compound  case  functional  remark  log10(k/s⁻¹) from the adsorbed state at 100 °C  log10(k/s⁻¹) from the adsorbed state at 200 °C  log10(k/s⁻¹) from the adsorbed state at 300 °C  log10(k/s⁻¹) from the adsorbed state at 400 °C
α-cristobalite SiO2(101) with 4.9 single silanols per nm²  reaction O-H* + ScCp3 → O-Sc(C5H5)2* + CpH (first ligand exchange), 1.63 nm² cell  transition-state theory on r²SCAN+rVV10  this method missed its lab check on barriers  9.9  10.5  10.9  11.2